First-principles data

CdI2, neutral missing Cd atom (VCd) in a sheet, supercell of 36 atoms by r2SCAN+rVV10 => VBM depth below vacuum 6.66 eV